First-principles data

1. CuAu-I-type PdMn, under +1.8% shear between [100] and [001]: LAK magnetic moment 0.00 μB/atom
2. TiTaCoAl [Pmmm]: DFT (PBE) atomic volume 14.9 Å³/atom
3. Zn2CdMg3O6 [Cm], +3% [010] uniaxial strain: DFT (PBEsol) lattice parameter a 17.11 Å, lattice parameter b 3.406 Å, length of lattice vector c 5.191 Å, crystal density 4.524 g/cc, mean NN distance 1.988 Å, smallest first-neighbour distance of zinc 1.967 Å
4. FeNi7Ge4O16 [P-1]: DFT (r2SCAN) magnetic moment 0.07 μB/atom
5. GeZnO2 [Cmmm]: rSCAN (remark: doubtful) directional harmonic mean hole mass ⟨1/m_h*⟩⁻¹ 1.576 m_0
6. Al3P2As [P3m1]: GFN1-xTB (tight binding) (remark: without LO-TO splitting) top zone-centre optical mode 414 1/cm
7. tetragonal LaC2 [I4/mmm]: DFT (PBEsol) enthalpy of formation -0.14 eV/atom; vs lab value: formation enthalpy -17 kcal/mol, or -0.246 eV/atom (298 K)
8. Sn3Ge2SiN8 [Pm], +1.5% [100] uniaxial strain: SevenNet-l3i5 (machine-learned potential) strain energy per atom 0.997 meV/atom, uniaxial stress (+ tensile, − compressive) 1.506 GPa